Calculations on the reaction N-H* + SiH3(NiPr2) → N-SiH2(NiPr2)* + H2 (first ligand exchange) on β-Si$_{3}$N$_{4}$(0001) (NH$_{2}$: 6.0/nm², NH: 6.0/nm²) (A$_{cell}$ = 1.50 nm²) with r²SCAN+rVV10 (remark: charges from the smooth valence density) yield a Bader atomic charge on the reacting N centre at the saddle point of -1.90 e and a Bader atomic charge on the reacting Si centre at the saddle point of 2.85 e.
Calculations on the reaction C6H6N* + H2 → aniline + H* at a full inhibitor layer of aniline (bound by aniline + OH* → C6H6N* + H2O; 4.5 per nm²) on a-Al$_{2}$O$_{3}$ with a surface OH coverage of 7.2 per nm² (in-plane cell area 1.11 nm²) with r²SCAN+rVV10 (remark: one patch of a glass that a learned potential made; the slab has a lower form) yield a Bader net atomic charge of the reacting N at the saddle point of -1.41 e.